potassium sodium lead bromide KNaPb2Br6 in R3 by LDA (remark: doubtful) => average electronic part of the relative permittivity 4.249, static refractive index n(0) averaged over directions 2.061, birefringence Δn (n_e − n_o) 0.019
Be3CdSe2Te2 in Fmm2 by PBEsol => average electronic part of the relative permittivity 7.404, static refractive index n(0) averaged over directions 2.721